Computed values

crystal & space group & case & theory & isotropic ¹³C hyperfine coupling a [MHz] & axial ¹³C hyperfine coupling b (A∥ = a + 2b) [MHz] & net spin on the atom (in its Voronoi cell) [electrons] \\
\hline
4H-SiC & P63mc & interstitial Rh, 4H polytype, charge 0, spin 1/2, about C1 symmetry, nucleus: C with 4 Si at 1.81 to 2.03 Å and 1 Rh at 2.18 Å, 3.34 Å from the atom with the most spin & DD-PBE0 on HSE06 geometries & 1.85 & 3.86 & 0.037 \\
C & No. 227 & substitutional Ge complexed with substitutional O, charge -1, spin 1/2, about C1 symmetry, nucleus: C with 3 C at 1.47 to 1.55 Å and 1 Ge at 2.24 Å, 2.94 Å from the atom with the most spin & PBEsol on HSE06 geometries & 39.9 & 7.37 & 0.064 \\